{"formula": "Ag3V4S8", "sg": "Cm", "case": "element: Ag, temperature: 600, vacancies: 0", "xc": "PET-OMat, by classical dynamics", "log10 of the Ag tracer diffusivity (or its upper bound) at 600 K in the defect-free crystal from universal MLIP molecular dynamics [cm²/s]": -4.72, "decimal logarithm of the perfect-crystal silver-ion conductivity at 600 K (universal-potential molecular dynamics, estimate or upper limit) [S/cm]": 0.25, "activation energy of silver self-diffusion in the pristine crystal from universal-potential molecular dynamics [eV]": 0.14}